First-principles data

FeTaTe<sub>3</sub> in P2<sub>1</sub>/m, at a temperature of 300 K
functional: r2SCAN+rVV10
median heat-carrier MFP: 46 nm
median velocity of the phonons responsible for heat conduction: 1.6 km/s
median τ<sub>ph</sub> (heat carriers): 26 ps

MgS2 in Pa-3, at 300 K
functional: r2SCAN meta-GGA
median heat-carrier MFP: 34 nm
median velocity of the phonons responsible for heat conduction: 3.3 km/s
median τ<sub>ph</sub> (heat carriers): 9.8 ps

EuF<sub>10</sub>K<sub>5</sub>Li<sub>2</sub> in Pnma, at a temperature of 300 K
functional: r2SCAN meta-GGA
median heat-carrier MFP: 7.1 nm
median velocity of the phonons responsible for heat conduction: 2.2 km/s
median τ<sub>ph</sub> (heat carriers): 3.2 ps

InMn<sub>2</sub>O<sub>6</sub>Ta in R3, at a temperature of 300 K
functional: r2SCAN+U
median heat-carrier MFP: 60 nm
median velocity of the phonons responsible for heat conduction: 3.0 km/s
median τ<sub>ph</sub> (heat carriers): 14 ps

AlCuMg<sub>14</sub>O<sub>16</sub> in P4/mmm, at a temperature of 300 K
functional: r2SCAN meta-GGA
median heat-carrier MFP: 87 nm
median velocity of the phonons responsible for heat conduction: 5.2 km/s
median τ<sub>ph</sub> (heat carriers): 22 ps

sulvanite Cu3NbSe4 in P-43m, at 600 K
functional: r2SCAN meta-GGA
median heat-carrier MFP: 43 nm
median velocity of the phonons responsible for heat conduction: 1.9 km/s
median τ<sub>ph</sub> (heat carriers): 20 ps

FeHf<sub>2</sub>PtSb<sub>2</sub> in I-42d, at a temperature of 300 K
functional: r2SCAN meta-GGA
median heat-carrier MFP: 71 nm
median velocity of the phonons responsible for heat conduction: 2.4 km/s
median τ<sub>ph</sub> (heat carriers): 26 ps

AlGaO<sub>3</sub> in Pna2<sub>1</sub>, at a temperature of 300 K
functional: r2SCAN meta-GGA
median heat-carrier MFP: 30 nm
median velocity of the phonons responsible for heat conduction: 3.9 km/s
median τ<sub>ph</sub> (heat carriers): 7.2 ps

ordered Mg<sub>0.25</sub>Cd<sub>0.75</sub>Se in P-43m, at a temperature of 300 K
functional: r2SCAN+rVV10
median heat-carrier MFP: 100 nm
median velocity of the phonons responsible for heat conduction: 1.8 km/s
median τ<sub>ph</sub> (heat carriers): 62 ps

Bi<sub>2</sub>O<sub>7</sub>Sr<sub>2</sub> in Imma, at a temperature of 300 K
functional: r2SCAN meta-GGA
median heat-carrier MFP: 30 nm
median velocity of the phonons responsible for heat conduction: 2.6 km/s
median τ<sub>ph</sub> (heat carriers): 11 ps

Al<sub>3</sub>B<sub>4</sub>DyO<sub>12</sub> in R32, at a temperature of 300 K
functional: r2SCAN meta-GGA
median heat-carrier MFP: 21 nm
median velocity of the phonons responsible for heat conduction: 3.3 km/s
median τ<sub>ph</sub> (heat carriers): 5.9 ps

CeLi<sub>3</sub>Sb<sub>2</sub> in P-3m1, at a temperature of 300 K
functional: r2SCAN meta-GGA
median heat-carrier MFP: 51 nm
median velocity of the phonons responsible for heat conduction: 2.3 km/s
median τ<sub>ph</sub> (heat carriers): 23 ps

B1 NY, at a temperature of 300 K
functional: r2SCAN meta-GGA
median heat-carrier MFP: 37 nm
median velocity of the phonons responsible for heat conduction: 4.1 km/s
median τ<sub>ph</sub> (heat carriers): 8.6 ps

D022 Al<sub>3</sub>V, at a temperature of 300 K
functional: r2SCAN meta-GGA
median heat-carrier MFP: 40 nm
median velocity of the phonons responsible for heat conduction: 3.9 km/s
median τ<sub>ph</sub> (heat carriers): 11 ps

ScIn(BO3)2 in R-3, at 300 K
functional: r2SCAN meta-GGA
median heat-carrier MFP: 57 nm
median velocity of the phonons responsible for heat conduction: 3.7 km/s
median τ<sub>ph</sub> (heat carriers): 13 ps

Pr2ThS5 in Pnma, at 300 K
functional: r2SCAN meta-GGA
median heat-carrier MFP: 44 nm
median velocity of the phonons responsible for heat conduction: 2.3 km/s
median τ<sub>ph</sub> (heat carriers): 15 ps

GeHgSe<sub>4</sub>Sr in Ama2, at a temperature of 300 K
functional: r2SCAN+rVV10
median heat-carrier MFP: 5.3 nm
median velocity of the phonons responsible for heat conduction: 1.3 km/s
median τ<sub>ph</sub> (heat carriers): 4.7 ps

NiGeSe3 in C2/m, at 600 K
functional: r2SCAN+rVV10
median heat-carrier MFP: 16 nm
median velocity of the phonons responsible for heat conduction: 2.4 km/s
median τ<sub>ph</sub> (heat carriers): 5.7 ps

Ba<sub>2</sub>NiS<sub>5</sub>Zr in Cmc2<sub>1</sub>, at a temperature of 300 K
functional: r2SCAN+rVV10
median heat-carrier MFP: 21 nm
median velocity of the phonons responsible for heat conduction: 2.0 km/s
median τ<sub>ph</sub> (heat carriers): 9.8 ps

MgO<sub>10</sub>P<sub>2</sub>Ti<sub>2</sub> in P2<sub>1</sub>/c, at a temperature of 600 K
functional: r2SCAN meta-GGA
median heat-carrier MFP: 11 nm
median velocity of the phonons responsible for heat conduction: 3.7 km/s
median τ<sub>ph</sub> (heat carriers): 2.6 ps

F<sub>6</sub>NiRh in R-3, at a temperature of 300 K
functional: r2SCAN+U
median heat-carrier MFP: 32 nm
median velocity of the phonons responsible for heat conduction: 3.1 km/s
median τ<sub>ph</sub> (heat carriers): 10 ps

monoclinic Ga<sub>2</sub>S<sub>3</sub>, at a temperature of 300 K
functional: r2SCAN meta-GGA
median heat-carrier MFP: 100 nm
median velocity of the phonons responsible for heat conduction: 2.4 km/s
median τ<sub>ph</sub> (heat carriers): 35 ps

F<sub>7</sub>LaSi in P2<sub>1</sub>/c, at a temperature of 300 K
functional: r2SCAN meta-GGA
median heat-carrier MFP: 13 nm
median velocity of the phonons responsible for heat conduction: 2.7 km/s
median τ<sub>ph</sub> (heat carriers): 4.7 ps

HfNiO<sub>6</sub>Pt in P4<sub>2</sub>nm, at a temperature of 300 K
functional: r2SCAN+U
median heat-carrier MFP: 47 nm
median velocity of the phonons responsible for heat conduction: 2.5 km/s
median τ<sub>ph</sub> (heat carriers): 17 ps